We ran HSE06 (partly with r2SCAN force constants) + T-matrix and Boltzmann transport on a substitutional As impurity at the In site in zinc-blende InP (neutral, 1e20 defects/cm³) (remark: the same calculation in r2SCAN missed its lab check; from a small supercell, whose images affect the defect strongly) and found that its avg. phonon-defect scattering rate (ΔM only, f = 0.5 THz) is 0.0055 ns⁻¹, its avg. phonon-defect scattering rate (ΔM only, f = 1 THz) is 0.11 ns⁻¹, its avg. phonon-defect scattering rate (ΔM only, f = 1.5 THz) is 0.88 ns⁻¹, its avg. phonon-defect scattering rate (ΔM only, f = 2 THz) is 6.2 ns⁻¹ and its avg. phonon-defect scattering rate (ΔM only, f = 3 THz) is 34 ns⁻¹.

When wurtzite GaN with Sc on 50% of the cation sites ((0001) film at -3% biaxial strain, one quasi-random Ga24Sc24N48 cell, lowest unconstrained path found for polarization reversal in 48 formula units) is calculated with LDA (remark: not checked against measurements), the polarization switching barrier is 80.0 meV per formula unit.

We ran HSE06 ΔSCF on an N atom (bonded to 3 Si at 1.71 to 1.83 Å; 6.3 Å from the defect's centre; 5.7 Å into the amorphous Si3N4 from the interface at the metal face (0001) of Al0.25Ga0.75N) at interstitial H (charge +1; 1.5 Å into the amorphous Si3N4 from the interface at the metal face (0001) of Al0.25Ga0.75N) in a stack of Si3N4 on the polar faces of Al0.25Ga0.75N (remark: atoms' shifts narrowly missed their lab check; one small model of the interface) and found that its ΔBE (N 1s, same atom, with defect minus without) is 0.22 eV.

We ran one-shot HSE06 on r2SCAN+rVV10 orbitals and geometries on an unsupported (111) nanosheet comprising 5 cationic layers of m-Hf0.5Zr0.5O2 (P21/c) (Hf and Zr in alternate planes, with 4 × (O replaced by 2 F) on each face per 49 Å² cell) (remark: this method missed its lab check; the k-mesh can miss a band edge) and found that its ionization energy from the bulk VBM at the surface with the higher vacuum level is 10.60 eV and its bulk-referenced ionization potential on the side with the lower vacuum level is 10.39 eV.

We ran PBEsol on vacancy-assisted diffusion of substitutional Al on Ni sites in B31 NiSi (path: the lowest for long-range travel along one line) (remark: a rival form or path lies close; not checked against measurements) and found that its lowest principal value of the elastic dipole difference, saddle point minus orientation-averaged ground state (positive = expansive) is -0.8 eV, its ΔP_2 (ΔP_1 ≤ ΔP_2 ≤ ΔP_3), principal values of the saddle-point elastic dipole minus the orientation-averaged ground-state dipole, positive = expansive is 7.7 eV and its largest principal value of the saddle-point elastic dipole tensor relative to the orientationally averaged ground-state dipole tensor (positive for lattice expansion) is 16.4 eV.

When F on As's site in zinc-blende AlAs (F-43m) (neutral, F relaxed off the site, like an interstitial beside a vacancy, 1e20 defects/cm³) is calculated with PBEsol (partly with r2SCAN force constants) + T-matrix and Boltzmann transport (remark: the same calculation in r2SCAN missed its lab check), the avg. phonon-defect scattering rate (ΔM only, f = 0.5 THz) is 0.011 ns⁻¹, the avg. phonon-defect scattering rate (ΔM only, f = 1 THz) is 0.18 ns⁻¹, the avg. phonon-defect scattering rate (ΔM only, f = 1.5 THz) is 0.97 ns⁻¹, the avg. phonon-defect scattering rate (ΔM only, f = 2 THz) is 4.0 ns⁻¹, the avg. phonon-defect scattering rate (ΔM only, f = 3 THz) is 34 ns⁻¹ and the avg. phonon-defect scattering rate (ΔM only, f = 4 THz) is 81 ns⁻¹.

When a foreign Mo atom on the (0001) crystal face of Ru (P63/mmc) (unreconstructed, with the A step (close-packed, with a square microfacet), on the vicinal (01-19) surface with terraces 10.5 Å wide on average, between A and B steps in turn, one Mo per 8.1 Å of step, relative to Mo in place of a top-layer Ru atom in the terrace's middle) is calculated with RPBE on rescaled PBEsol geometries (remark: not checked against measurements), the site energy of the solute embedded in the step edge in place of one ruthenium atom is 0.09 eV, the relative energy of the solute on a first-layer Ru lattice site at the base of the step is -0.17 eV, the site energy as a step-attached adatom (extra Ru atom referenced to the bulk) is 0.24 eV and the relative energy of the adatom-on-terrace configuration (additional Ru atom taken at the bulk energy per atom) is 1.31 eV.

When lone gallium adatom on suspended monolayer 1H-WS2 with one W and three of its coordinating S atoms missing, cut from the upper surface (where it lands from above) is calculated with r2SCAN+rVV10, the Bader partial charge of gallium is 0.45 e, the μ_Ga (Hirshfeld) is 0.04 μB, the net spin magnetization is 1 μB and the closest Ga–W distance is 3.03 Å.

We ran PBEsol ΔSCF on r2SCAN+rVV10 geometries on a C atom (bonded to H and 2 C; one of 2 alike) of intact adsorbed Pt(MeCp)Me3 on pristine p(2×2)-reconstructed Si(100) with buckled dimers (coverage 0.85 per nm²) (remark: not checked against measurements; partly dissociated, with a bond stretched by over 18%; at best metastable, as a reacted form is lower; less sure, as electrons probably drifted into a level that the hole pulls down) and found that its core-level C 1s binding-energy shift (relative to C bonded to H, 2 C and Pt in gaseous Pt(MeCp)Me3, 1.42, 1.43 and 2.33 Å from its heavy neighbours) is -1.15 eV.

We ran r2SCAN on an O atom (bonded to 3 In and 1 Ga at 1.88 to 2.29 Å) in amorphous In-Ga-Zn oxide (In:Ga:Zn = 3:1:2) (defect-free, quenched sample 5) (remark: such values missed their lab check; a learned potential made the glass) and found that its NQCC C_Q for ¹⁷O is 1.80 MHz and its electric field gradient asymmetry parameter is 0.54.

We ran HSE06 + one-dimensional multiphonon theory on a substitutional Li impurity at the In site in bixbyite In2O3 (on the In site with 6 O neighbours at a mean 2.19 Å, net spin 1 μB at charge -1 and 0 μB at charge -2) (remark: one charge is never the lowest (negative U); the carrier changes its orbital on the way; the host also self-traps holes; from an extrapolated curve; near or past the s-wave limit, so it only shows fast capture; such values missed their lab check badly, and real capture can be far faster) and found that its direct MPE hole capture cross section at 300 K (initial charge -2) is 1.3e-13 cm², its direct MPE hole capture cross section at 150 K (initial charge -2) is 1.6e-13 cm², its direct MPE hole capture cross section at 450 K (initial charge -2) is 1.1e-13 cm², its nonradiative hole capture coefficient at 300 K, direct multiphonon emission, for a centre initially in charge state -2 is 6.6e-07 cm³/s and its E_a(σ_p) near 300 K, q = -2 before capture is -0.01 eV.

We ran optB88-vdW//rev-vdW-DF2 on CH3C(CH)CH3 on Al-terminated Al3Ti(110) (remark: the same calculation in rev-vdW-DF2 missed its lab check) and found that its E_form using CH4 gas and H2 gas as references is 3.00 eV.

We ran r2SCAN+rVV10 on bis(ethylbenzene)molybdenum adsorbed on a full inhibitor layer of (dimethylamino)trimethylsilane (bound by SiMe3(NMe2) + H* → SiC3H9* + C2H7N; 2.8 per nm²), less one molecule per cell, on a-SiO2 (4.1 OH/nm²) (1.45 nm² cell) (remark: not checked against measurements; one patch of a glass that a learned potential made; the slab has a lower form) and found that its non-dissociative adsorption energy (negative if bound) is -0.87 eV.

When a Cl atom (bonded to 3 Rh of the surface) of reacted SiCl2 (split into ClSi (on Rh) and Cl (on Rh)) on bare Rh(111) (coverage 1.01 per nm²) is calculated with PBEsol ΔSCF on r2SCAN+rVV10 geometries (remark: its lab check passed, but had no case like this; other products may be lower), the Fermi-referenced Cl 2p3/2 XPS binding energy calibrated to a single measured peak is 198.74 eV.

When one Br atom on unsupported defective graphene (single C vacancy) is calculated with r2SCAN+rVV10 (remark: the atom probably desorbs more easily than it passes), the zero-point correction to the barrier to pass through the sheet from where it lands is 0.02 eV.

We ran r2SCAN + defect scattering theory on a substitutional Pd impurity at the Mo site in molybdenum silicide (MoSi2) (I4/mmm) (remark: not checked against measurements; only the initial slope, as a whole at.% may add far less) and found that its isotropic average of the dilute-limit defect resistivity per at.% is 136 μΩ cm per at.%, its specific residual resistivity along the a axis (dilute limit) is 165 μΩ cm per at.% and its residual resistivity increase per at.% of defects along [001], dilute limit is 78.0 μΩ cm per at.%.